Calculations on Ba on Hf's site next to W on Hf's site in monoclinic HfO2 (space group P21/c) (charge 0, atom: Ba with 8 O at 2.37 to 3.26 Å, part of the defect) with r2SCAN ΔSCF (remark: such values missed their lab check, which had only other elements) yield a Ba 3d binding energy minus that of barium substituting for hafnium in charge state -2 of 0.67 eV, an initial-state Ba 3d binding-energy shift with respect to the Ba_Hf defect with charge -2 of 0.67 eV and a final-state screening term in ΔE_B(Ba 3d) relative to Ba_Hf(q = -2) of 0.00 eV.